Computed values

compound; case; theory; result
gaseous Hf(N(CH3)2)3(C2H5); -; ωB97X-D3(BJ); dipole moment μ 1.31 D
gaseous IrH(SiHCl2)(EtCp)(CO); -; ωB97X-D3(BJ); dipole moment μ 5.07 D
gaseous BCl2(hmds); name: (bis(trimethylsilyl)amino)dichloroborane; ωB97M-V without VV10//ωB97X-D3(BJ); μ 2.67 D
gaseous Sn(C5H8NS2)(tBu)2Cl (C5H8NS2 has SMILES S=C([S-])N1CCCC1); corresponding to the crystal of space group P21/c with a primitive cell of 8 formula units, using an ordered model of the disorder; rev-vdW-DF2; "dipole moment μ 6.63 D; average tin–chlorine bond length 2.476 Å; average tin–sulfur bond length 2.679 Å; average tin–carbon bond length 2.231 Å"
gaseous Ir(cod)Cp; cod: 1,5-cyclooctadiene; ωB97X-D3(BJ); dipole moment μ 0.89 D
gaseous GeH2ClSiHCl2; -; ωB97X-D3(BJ); dipole moment μ 1.46 D
gaseous MoO2(HCOO)(acac); acac: acetylacetonate; ωB97X-D3(BJ); dipole moment μ 6.09 D
gaseous WBr2Cl3; -; ωB97X-D3(BJ); dipole moment μ 0.60 D
gaseous Ni(OH)(dmap); name: (1-dimethylamino-2-propoxo)(hydroxo)nickel; ωB97M-V without VV10//ωB97X-D3(BJ); μ 2.81 D
gaseous RuH(C6H6)Br; -; ωB97X-D3(BJ); dipole moment μ 6.44 D
gaseous InC6H16NO, the monomer of In2(C2H6NO)2(Et)4 (C2H6NO has SMILES NCC[O-]); from the crystal with space group P21/c, 2 formula units per primitive cell, hypothetical packing copied from the Al analogue; rev-vdW-DF2; "dipole moment μ 4.21 D; lowest harmonic frequency 32 cm⁻¹"
gaseous Nb(OH)2F3; -; ωB97X-D3(BJ); dipole moment μ 2.95 D